DFT results

Formula, System, Theory, Remark, Result
bare TiN(100) surface, "reaction Ru(chd)(CO)3 → C9H7O3Ru* + H* (by C-H scission, on the surface's metal atoms; Ru(chd)(CO)3 = tricarbonyl(1,3-cyclohexadiene)ruthenium) at a full inhibitor layer of aniline (bound by aniline → C6H6N* + ½ H2; 4.5 per nm²), less one molecule per cell,, 1.78 nm² cell, gas at 10 Pa", transition-state theory on r²SCAN+rVV10, "not checked against measurements; assumes that the H is carried off; from a constrained structure, not a true saddle; other bonds change too; with estimated vibrations", "log₁₀ of the net reaction rate per surface site (s⁻¹) at 150 °C, side reactions ignored -22.4; log₁₀ of the net reaction rate per surface site (s⁻¹) at 250 °C, side reactions ignored -18.5; log₁₀ of the net reaction rate per surface site (s⁻¹) at 350 °C, side reactions ignored -15.8"
amorphous SiO2 with 4.1 OH per nm², "reaction O-H* + MoO2Cl2 → O-MoO2Cl* + HCl at a full inhibitor layer of phenylphosphonic acid (bound by PhPO3H2 + OH* → PC6H6O3* + H2O; 3.4 per nm²), 1.45 nm² cell, gas at 10 Pa", transition-state theory on HSE06-D3(BJ)//r²SCAN+rVV10, "not checked against measurements; a higher saddle may lie on the way; a surface atom is drawn up, over an unknown barrier; an unconfirmed saddle; one patch of a glass that a learned potential made; the slab has a lower form; with estimated vibrations", decadic logarithm of the rate coefficient in s⁻¹ for reaction out of the adsorbed state at 400 °C -5.3
"NH2/NH-terminated amorphous Si3N4 (4.3 NH2/nm², 4.3 NH/nm²)", "reaction N-H* + Ru(acac)2(CO)2 → N-Ru(acac)(CO)2* + Hacac (Ru(acac)2(CO)2 = bis(acetylacetonato)dicarbonylruthenium), 2.33 nm² cell, gas at 10 Pa", transition-state theory on ωB97M-V//r²SCAN+rVV10, r2SCAN+rVV10 missed its lab check on sticking probabilities; its edge-sharing tetrahedra may be unusually reactive; one patch of a glass that a learned potential made; the saddle may be that of another motion; the slab has a lower form, "log₁₀ of the net reaction rate per surface site (s⁻¹) at 150 °C, side reactions ignored -11.1; log₁₀ of the net reaction rate per surface site (s⁻¹) at 250 °C, side reactions ignored -8.5; log₁₀ of the net reaction rate per surface site (s⁻¹) at 350 °C, side reactions ignored -6.7; log₁₀ of the net reaction rate per surface site (s⁻¹) at 450 °C, side reactions ignored -5.7"
a-Al2O3 slab with 7.2 surface OH per nm², "MoO2Cl2 adsorbed on a full inhibitor layer of butylsilane (bound by SiH3(nBu) + H* → SiC4H11* + H2; 2.7 per nm²), less one molecule per cell,, 1.11 nm² cell, gas at 10 Pa", transition-state theory on r²SCAN+rVV10, not checked against measurements; one patch of a glass that a learned potential made; the slab has a lower form; with estimated vibrations, "log10 of the fractional coverage of physisorbed or chemisorbed intact molecules in equilibrium with the gas at 400 °C, not counting reactions -8.1"
a-HfO2 slab with 6.7 surface OH per nm², "reaction [C8H17O3P]H* + HfCp(NMe2)3 → [C8H17O3P]Hf(C5H5)(NMe2)2* + HNMe2 (HfCp(NMe2)3 = (cyclopentadienyl)tris(dimethylamido)hafnium) at a full inhibitor layer of octylphosphonic acid (bound by OctPO3H2 + OH* → PC8H17O3* + H* + H2O; 5.0 per nm²), less one molecule per cell,, 1.19 nm² cell, gas at 10 Pa", transition-state theory on optB88-vdW//r²SCAN+rVV10, "not checked against measurements; from a constrained structure, not a true saddle; one patch of a glass that a learned potential made; the final products' energy is unknown; the reference layer relaxed to a lower form; with estimated vibrations", "log₁₀ of the net reaction rate per surface site (s⁻¹) at 150 °C, side reactions ignored -56.2; log₁₀ of the net reaction rate per surface site (s⁻¹) at 250 °C, side reactions ignored -46.8; log₁₀ of the net reaction rate per surface site (s⁻¹) at 350 °C, side reactions ignored -40.4"
bare Ru(0001), "reaction AlH3(NMe3) → AlH2(NMe3)* + H* (AlH3(NMe3) = trihydrido(trimethylamine)aluminium) at a full inhibitor layer of butanethiol (bound by BuSH → C4H9S* + ½ H2; 5.7 per nm²), 1.57 nm² cell", optB88-vdW//r²SCAN+rVV10, "not checked against measurements; from a constrained structure, not a true saddle; other bonds change too; the inhibitors move aside, over an unknown barrier; the top may be a constrained point on the way into the layer", "ETS relative to the separated reactants 2.04 eV; shift of the transition-state energy by the inhibitor, inhibited less uninhibited surface, each at its best site 5.81 eV"
clean (100) facet of Cu, "reaction Hf(NEtMe)4 → C12H31HfN4* + H* (by C-H scission; Hf(NEtMe)4 = tetrakis(ethylmethylamido)hafnium), 1.01 nm² cell, gas at 10 Pa", transition-state theory on rev-vdW-DF2//r²SCAN+rVV10, this method missed its lab check on sticking probabilities; crowded by its periodic images, "Arrhenius activation energy for reaction from the adsorbed state (250 °C) 0.84 eV; decadic logarithm of the rate coefficient in s⁻¹ for reaction out of the adsorbed state at 250 °C 5.5; common logarithm of the rate coefficient for the reverse process (per second) at 250 °C 6.7; base-10 logarithm of the reactive sticking coefficient, 250 °C -2.8"
"amorphous MoO3, OH coverage 4.1 nm⁻² (native MoOx model)", "MoO2Cl2 adsorbed on a full inhibitor layer of acetic acid (bound by AcOH + OH* → C2H3O2* + H2O; 4.1 per nm²), less one molecule per cell,, 1.46 nm² cell", optB88-vdW//r²SCAN+rVV10, not checked against measurements; a structure isn't fully relaxed; one patch of a glass that a learned potential made; the reference layer relaxed to a lower form, molecular adsorption energy (negative if bound) -0.68 eV
clean (110) facet of W, "reaction C4H9S* → C4H9* + S* at a full inhibitor layer of butanethiol (bound by BuSH → C4H9S* + ½ H2; 6.1 per nm²), 1.48 nm² cell", transition-state theory on rev-vdW-DF2//r²SCAN+rVV10, r2SCAN+rVV10 missed its lab check on layers' densities and losses; with estimated vibrations, "forward activation energy from the Arrhenius equation at 250 °C 0.43 eV; log10(kf/s⁻¹) at 250 °C 8.9; base-10 logarithm of the per-site forward rate in s⁻¹ at 250 °C, assuming no reverse reaction 8.9"
"Co native oxide surface model: wurtzite CoO(0001), 5.7 OH/nm², all bridging", "reaction C2H5O* → C2H4 + OH* at a full inhibitor layer of ethanol (bound by EtOH + OH* → C2H5O* + H2O; 5.7 per nm²), 1.40 nm² cell", transition-state theory on r²SCAN+rVV10, this method missed its lab check on layers' densities and losses; the initial surface has a lower form; the reference surface relaxed to a lower form; with estimated vibrations, base-10 logarithm of the forward frequency factor in s⁻¹ at 250 °C 13.5; log10(kf/s⁻¹) at 250 °C -5.5
hydroxylated m-ZrO2(-111) surface (4.5 bridging OH/nm²), "tetrakis(dimethylamido)zirconium adsorbed on a full inhibitor layer of butanethiol (bound by BuSH + OH* → C4H9S* + H2O; 3.0 per nm²), 1.33 nm² cell", r²SCAN+rVV10, -, "minimum Zr(molecule)–S(inhibitor) distance 2.84 Å; d(N_ads–Zr_surf), shortest 2.45 Å; height of the precursor Zr atom above the topmost heavy atom of the undisturbed layer -1.8 Å; sum of the Bader net atomic charges over the adsorbed molecule 0.03 e"
Si(100) (2×1) reconstructed surface with every dimer atom capped by one H, "reaction C4H10O3P* + H2O → BuPO3H2 + OH* at a full inhibitor layer of butylphosphonic acid (bound by BuPO3H2 + H* → PC4H10O3* + H2; 5.1 per nm²), 1.18 nm² cell", r²SCAN+rVV10, -, length of the new O-Si bond in the product 1.63 Å
"bare TaN(100) (cubic, distorted)", "reaction MoO2(acac)2 → C10H13MoO6* + H* (by C-H scission, on the surface's metal atoms; MoO2(acac)2 = bis(acetylacetonato)dioxomolybdenum), 1.54 nm² cell", r²SCAN+rVV10, crowded by its periodic images; its electronic state is in doubt; other bonds change too; the ideal slab's distortion is peculiar to this cell, transition-state Bader charge of the reacting Ta atom 1.95 e; transition-state Bader charge of the reacting C atom -0.02 e; transition-state Bader charge of the reacting H atom -0.27 e
clean (111) facet of Rh, "reaction C4H9S* → C4H8 + SH* at a full inhibitor layer of butanethiol (bound by BuSH → C4H9S* + ½ H2; 7.0 per nm²), 0.99 nm² cell", optB88-vdW//r²SCAN+rVV10, r2SCAN+rVV10 missed its lab check on layers' densities and losses; its electronic state is in doubt; r2SCAN+rVV10's magnetism here may be an artefact, "E_rxn, adsorbed final state 0.59 eV; reaction energy after desorption of the gaseous product 1.15 eV; desorption energy of the gaseous by-product 0.56 eV"
clean (0001) facet of Co, "reaction HfCpCl3 → HfCl3* + C5H5* (HfCpCl3 = trichloro(cyclopentadienyl)hafnium), 0.84 nm² cell, gas at 10 Pa", transition-state theory on r²SCAN+rVV10, "this method missed its lab check on sticking probabilities; crowded by its periodic images; from a constrained structure, not a true saddle; the product can fall back, so it assumes a further step that takes 1 s; with estimated vibrations", "log₁₀ of the net reaction rate per surface site (s⁻¹) at 150 °C, side reactions ignored 0.3; log₁₀ of the net reaction rate per surface site (s⁻¹) at 250 °C, side reactions ignored 1.6; log₁₀ of the net reaction rate per surface site (s⁻¹) at 350 °C, side reactions ignored 1.4; log₁₀ of the net reaction rate per surface site (s⁻¹) at 450 °C, side reactions ignored 1.0"
"bare WC(0001), ending in W", "HfCl4 adsorbed on a full inhibitor layer of aniline (bound by aniline → C6H6N* + ½ H2; 3.4 per nm²), less one molecule per cell,, 0.88 nm² cell", rev-vdW-DF2//r²SCAN+rVV10, not checked against measurements; the layer has a lower form, molecular adsorption energy (negative if bound) -1.71 eV
clean (110) facet of Mo, "reaction MoO2Cl2 → MoOCl2* + O* at a full inhibitor layer of 1-octanethiol (bound by OctSH → C8H17S* + ½ H2; 5.9 per nm²), less one molecule per cell,, 1.54 nm² cell", r²SCAN+rVV10, "not checked against measurements; the inhibitors move aside, over an unknown barrier; the reference layer relaxed to a lower form", adsorbed-product state energy with respect to the isolated reactants -3.98 eV